First-principles data

polar orthorhombic (Pca21) ZrO2 with La on 3.12% of the cation sites and F on 1.56% of the anion sites, stress-free, one quasi-random Zr31LaO63F cell, uniform polarization reversal with the polar and spacer layers swapping roles | DFT-PBEsol (remark: not checked against measurements) | energy barrier for polarization reversal: 44.7 meV per formula unit | energy difference between the reversed and initial states at fixed dopant positions: 15.2 meV per formula unit | P$_{sp}$ (half the switching charge along c): 52.0 μC/cm2
polar orthorhombic (Pca2_1) ZrO$_2$, La on 6.25% of cation sites, Ce on 3.12% of cation sites, compensating O vacancies on 1.56% of O sites, stress-free, one quasi-random Zr29La2CeO63 cell, uniform polarization reversal with the polar and spacer layers swapping roles | r²SCAN+rVV10 (remark: not checked against measurements) | energy barrier for polarization reversal: 33.0 meV per formula unit | energy difference between the reversed and initial states at fixed dopant positions: 17.7 meV per formula unit | P$_{sp}$ (half the switching charge along c): 44.0 μC/cm2
polar orthorhombic (Pca21) HfO2 with Ca on 3.12% of the cation sites and compensating vacancies on 1.56% of the O sites, (001) film at -2% biaxial strain, one quasi-random Hf31CaO63 cell, uniform polarization reversal with oxygen crossing the cation planes, through Pbcm | DFT-PBEsol (remark: not checked against measurements) | energy barrier for polarization reversal: 145.6 meV per formula unit | energy difference between the reversed and initial states at fixed dopant positions: -0.2 meV per formula unit | P$_{sp}$ (half the switching charge along c): 65.5 μC/cm2
polar Pca2₁ phase of Hf$_{0.5}$Zr$_{0.5}$O$_2$ with 6.25 cat.% Sc and compensating vacancies on 1.56% of O sites, (111) film at -2% biaxial strain, one quasi-random Hf15Zr15Sc2O63 cell, lowest unconstrained path found for polarization reversal in 32 formula units | DFT (LDA) (remark: not checked against measurements) | energy barrier for polarization reversal: 24.9 meV per formula unit
polar Pca2₁ phase of ZrO$_2$ with 6.25 cat.% Al and compensating vacancies on 1.56% of O sites, (111) film at 0% biaxial strain, one quasi-random Zr30Al2O63 cell, uniform polarization reversal with the polar and spacer layers swapping roles | HSE06 on r²SCAN+rVV10 geometries (remark: not checked against measurements) | energy barrier for polarization reversal: 25.9 meV per formula unit
polar Pca2₁ phase of ZrO$_2$ with 3.12 cat.% Ba and compensating vacancies on 1.56% of O sites, (001) film at +1% biaxial strain, one quasi-random Zr31BaO63 cell, uniform polarization reversal with the polar and spacer layers swapping roles | HSE06 on r²SCAN+rVV10 geometries (remark: not checked against measurements; may be too low, as this method's own top may lie elsewhere) | energy barrier for polarization reversal: 16.5 meV per formula unit
wurtzite AlN doped with 33.3% Y on the cation sites, stress-free, one quasi-random Al32Y16N48 cell, uniform polarization reversal through the layered hexagonal structure | r²SCAN+rVV10 (remark: not checked against measurements) | energy barrier for polarization reversal: 208.0 meV per formula unit | energy difference between the reversed and initial states at fixed dopant positions: 1.2 meV per formula unit
orthorhombic Pca2₁ Hf$_{0.5}$Zr$_{0.5}$O$_2$, (001) film at 0% biaxial strain, one quasi-random Hf16Zr16O64 cell, uniform polarization reversal through the tetragonal structure | DFT-PBEsol (remark: not checked against measurements) | energy barrier for polarization reversal: 61.8 meV per formula unit | P$_{sp}$ (half the switching charge along c): 54.5 μC/cm2
orthorhombic Pca2₁ HfO$_2$, (011) film at -3% biaxial strain, lowest unconstrained path found for polarization reversal in 32 formula units | r²SCAN+rVV10 (remark: not checked against measurements; the path passes a structure below both polar states) | energy barrier for polarization reversal: 16.4 meV per formula unit
wurtzite AlN doped with 8.33% In on the cation sites, (0001) film at -2% biaxial strain, one quasi-random Al44In4N48 cell, uniform polarization reversal through the layered hexagonal structure | DFT-PBEsol (remark: not checked against measurements) | energy barrier for polarization reversal: 602.1 meV per formula unit | energy difference between the reversed and initial states at fixed dopant positions: 0.0 meV per formula unit | P$_{sp}$ (half the switching charge along c): 141.5 μC/cm2
wurtzite GaN doped with 33.3% In on the cation sites, (0001) film at 0% biaxial strain, one quasi-random Ga32In16N48 cell, lowest unconstrained path found for polarization reversal in 48 formula units | DFT-PBEsol (remark: not checked against measurements) | energy barrier for polarization reversal: 102.5 meV per formula unit
Ca/Nb co-substituted wurtzite GaN with cation-site fractions of 4.17% Ca and 2.08% Nb, stress-free, one quasi-random Ga45Ca2NbN48 cell, uniform polarization reversal through the layered hexagonal structure | r²SCAN+rVV10 (remark: not checked against measurements) | energy barrier for polarization reversal: 424.0 meV per formula unit | energy difference between the reversed and initial states at fixed dopant positions: 0.8 meV per formula unit | P$_{sp}$ (half the switching charge along c): 130.9 μC/cm2
Pca2₁ Hf$_{0.25}$Zr$_{0.75}$O$_2$ with an uncompensated oxygen-vacancy concentration of 6.25% of the O sublattice, stress-free, one quasi-random Zr24Hf8O60 cell, uniform polarization reversal with oxygen crossing the cation planes, through Pbcm | r²SCAN+rVV10 (remark: not checked against measurements) | energy barrier for polarization reversal: 106.7 meV per formula unit | energy difference between the reversed and initial states at fixed dopant positions: 12.1 meV per formula unit | P$_{sp}$ (half the switching charge along c): 63.2 μC/cm2
polar Pca2₁ phase of Hf$_{0.5}$Zr$_{0.5}$O$_2$ with 6.25 cat.% Si, (111) film at 0% biaxial strain, one quasi-random Hf15Zr15Si2O64 cell, lowest unconstrained path found for polarization reversal in 32 formula units | r²SCAN+rVV10 (remark: not checked against measurements; may be too low) | energy barrier for polarization reversal: 4.2 meV per formula unit
polar orthorhombic HfO$_2$ (space group Pca2_1) with 12.5% of the cations replaced by La and 6.25% by W, stress-free, one quasi-random Hf26La4W2O64 cell, uniform polarization reversal with oxygen crossing the cation planes, through Pbcm | DFT (r2SCAN) (remark: not checked against measurements) | energy barrier for polarization reversal: 175.1 meV per formula unit | energy difference between the reversed and initial states at fixed dopant positions: -4.1 meV per formula unit | P$_{sp}$ (half the switching charge along c): 76.2 μC/cm2
wurtzite Ga$_{0.75}$Sc$_{0.25}$N doped with 8.33% B on the cation sites, stress-free, one quasi-random Ga32Sc12B4N48 cell, uniform polarization reversal through the layered hexagonal structure | DFT (r2SCAN) (remark: not checked against measurements) | energy barrier for polarization reversal: 260.7 meV per formula unit | energy difference between the reversed and initial states at fixed dopant positions: 7.7 meV per formula unit
wurtzite Al$_{0.67}$Sc$_{0.33}$N doped with 25% Ga on the cation sites, stress-free, one quasi-random Al20Sc16Ga12N48 cell, lowest unconstrained path found for polarization reversal in 48 formula units | HSE06 on r²SCAN+rVV10 geometries (remark: not checked against measurements) | energy barrier for polarization reversal: 66.8 meV per formula unit
wurtzite-structure Zn$_{0.67}$Mg$_{0.33}$O with 4.17% cation-site occupancy by yttrium and 2.08% charge-compensating metal-site vacancies, stress-free, one quasi-random Zn29Mg16Y2O48 cell, lowest unconstrained path found for polarization reversal in 48 formula units | DFT-PBEsol (remark: not checked against measurements) | energy barrier for polarization reversal: 32.2 meV per formula unit
polar orthorhombic (Pca21) Hf0.5Zr0.5O2 with V on 12.5% of the cation sites and compensating vacancies on 3.12% of the cation sites, stress-free, one quasi-random Zr14Hf13V4O64 cell, uniform polarization reversal with the polar and spacer layers swapping roles | DFT-PBEsol (remark: not checked against measurements) | energy barrier for polarization reversal: 40.5 meV per formula unit | energy difference between the reversed and initial states at fixed dopant positions: 29.7 meV per formula unit | P$_{sp}$ (half the switching charge along c): 43.2 μC/cm2
polar Pca2₁ phase of ZrO$_2$ with 6.25 cat.% Mn and compensating vacancies on 3.12% of O sites, stress-free, one quasi-random Zr30Mn2O62 cell, uniform polarization reversal with the polar and spacer layers swapping roles | HSE06 on r²SCAN+rVV10 geometries (remark: not checked against measurements) | energy barrier for polarization reversal: 45.8 meV per formula unit
wurtzite Al$_{0.83}$Sc$_{0.17}$N doped with 8.33% Lu on the cation sites, stress-free, one quasi-random Al36Sc8Lu4N48 cell, uniform polarization reversal through the layered hexagonal structure | DFT (r2SCAN) (remark: not checked against measurements) | energy barrier for polarization reversal: 149.3 meV per formula unit | energy difference between the reversed and initial states at fixed dopant positions: 3.9 meV per formula unit | P$_{sp}$ (half the switching charge along c): 116.2 μC/cm2
Zr-doped o-HfO$_2$ (Pca2₁) at 75% of the cation sites, with the dopants layered in successive adjacent cation planes perpendicular to b, stress-free, Zr24Hf8O64 cell, uniform polarization reversal with oxygen crossing the cation planes, through Pbcm | HSE06 on r²SCAN+rVV10 geometries (remark: not checked against measurements) | energy barrier for polarization reversal: 172.8 meV per formula unit
Zn/Ta co-substituted wurtzite GaN with cation-site fractions of 33.3% Zn and 16.7% Ta, stress-free, one quasi-random Ga24Zn16Ta8N48 cell, uniform polarization reversal through the layered hexagonal structure | HSE06 on r²SCAN+rVV10 geometries (remark: not checked against measurements) | energy barrier for polarization reversal: 212.5 meV per formula unit
polar orthorhombic (Pca21) Hf0.5Zr0.5O2 with Gd on 6.25% of the cation sites, Ga on 6.25% of the cation sites and compensating vacancies on 3.12% of the O sites, stress-free, one quasi-random Hf14Zr14Gd2Ga2O62 cell, lowest unconstrained path found for polarization reversal in 32 formula units | r²SCAN+rVV10 (remark: not checked against measurements; may be too low) | energy barrier for polarization reversal: 58.8 meV per formula unit